DFT results

## adsorbate-free β-Si<sub>3</sub>N<sub>4</sub>(10-10), Si atom (bonded to 4 Cl) of intact adsorbed SiCl4, adsorbed at a surface density of 0.76 × 10¹⁴ per cm²
HSE06 ΔSCF on r²SCAN+rVV10 geometries results
remark: its lab check passed, but had no case like this; at best metastable, as a reacted form is lower; less sure, as electrons probably drifted into a level that the hole pulls down
core-level Si 2p3/2 binding energy (from the vacuum level of the adsorbate-free surface, calibrated to one measured line): 110.34 eV
core-level Si 2p3/2 binding-energy shift (relative to the substrate's own line): 2.91 eV